At the PBE+U level, SrCaTi2O6 (P4mm) (remark: doubtful) shows a volume per atom of 12 A^3/atom. At the SevenNet-0 (machine-learned potential) level, tetragonal Bi1 Fe4 P1 (P4mm, #99) shows a volume per atom of 14 A^3/atom. At the GGA-PBEsol level, In2GaAlP4 (R3m) (remark: without LO-TO splitting) shows a highest Γ-point phonon frequency of 431 cm⁻¹. According to GGA-PBEsol, hexagonal B2 Ir3 Nd1 (P6/mmm, #191) has a volume per atom of 13 A^3/atom. At the PBE+D3(BJ) level, monoclinic Bi1 Cs1 P2 Se6 (P2_1, #4) (remark: doubtful) shows a me* of 1.86 m_0. According to r²SCAN, trigonal ordered VS0.5Se1.5 (P3m1, #156) (remark: doubtful: it includes the strain energy of another functional's geometry) has an E_form of -0.9 eV per atom. At the LDA level, monoclinic Mo1 S8 Sn1 Zr2 (P2/m, #10) (remark: doubtful: it includes the strain energy of another functional's geometry) shows an E_form of -1.1 eV per atom. According to GW (G0W0 from PBE), trigonal Si5 Sn1 (P31m, #157) has a calculated smallest direct gap of 0.939 eV. According to GGA-PBEsol, trigonal Cd1 Se1 Te1 Zn1 (P3m1, #156) (+1% biaxial strain parallel to (0001)) has a volume per atom of 28 A^3/atom. At the GGA-PBEsol level, orthorhombic Cl6 Li2 Na1 Tl1 (Pmm2, #25) (P = 4.5 GPa) shows a volume per atom of 20 A^3/atom. At the revPBE+D3(BJ) level, Cs2O6IBr (Cm) (-2% biaxial strain in the (001) plane) shows a ΔE vs. the undeformed cell of 1.760 meV atom⁻¹ and a direction-averaged in-plane stress σip (positive for tension) of -0.720 GPa. According to SCAN, trigonal Co2 Ge6 Ni1 (P-3m1, #164) (P = 12 GPa) has an electronic density of states near the Fermi level (within about 0.2 eV) of 0.235 states/eV per atom. According to GGA-PBEsol, orthorhombic Fe4 Ni1 (Fmmm, #69) (+1% biaxial strain parallel to (001)) has a volume per atom of 11 A^3/atom. According to GW (G0W0 from PBE), orthorhombic Se2 Si1 (Ibam, #72) (+1.5% biaxial strain parallel to (100)) has a calculated energy band gap of 2.9 eV. Measurements on unstrained Se2 Si1 (phase not stated) find a band gap of 2.4 eV. At the PBE0@PBE level, orthorhombic O4 Sn1 Te1 (Cmmm, #65) shows a calculated energy band gap of 2.1 eV. At the PBE+D3(BJ) level, orthorhombic ordered Mo0.25W0.75S2 (Imm2, #44) (-1% biaxial strain parallel to (010)) shows an a of 3.121 angstrom, a unit cell dimension b of 24.31 angstrom, a unit-cell parameter c of 5.406 angstrom, a density ρ of 7.319 g/cc, an average nearest-neighbor distance ⟨dNN⟩ of 2.398 angstrom and a min. Mo–1NN distance of 2.395 angstrom. At the GW (G0W0 from PBE) level, SeS2 (C2) (C2 order with 33% unlike pairs) shows a calculated energy band gap of 2.2 eV. According to GGA-PBE, monoclinic Al3 In1 N6 Sc2 (C2/m, #12) (remark: doubtful) has a me* of 0.33 m_0. At the r²SCAN level, a freestanding sheet of Pt1 Se4 Sn1 (biaxial strain ε∥ = +1.5%) shows a valence band maximum below the vacuum level of 5.9 eV. At the PBEsol0 level, cubic ordered Ge0.125Si0.875 (P-43m, #215) shows a calculated energy band gap of 1.5 eV. According to HSE06@PBE, orthorhombic Br1 S1 Sb1 (Pnma, #62) has a calculated smallest direct gap of 2.553 eV. In experiments on it, the band gap is 2.22 eV (SbSI type). According to vdW-DF-cx, tetragonal Al1 Lu1 O3 (I4/mcm, #140) has a volume per atom of 10 A^3/atom. According to optB88-vdW, rhombohedral Co1 Fe1 Si4 (R-3m, #166) (P = 15 GPa) has an electronic density of states near the Fermi level (within about 0.2 eV) of 0.551 states/eV per atom. According to SevenNet-l3i5 (machine-learned potential), tetragonal Cu2 La1 Sb4 Y1 (P4mm, #99) (-2.4% biaxial strain parallel to (110)) has a volume per atom of 24 A^3/atom.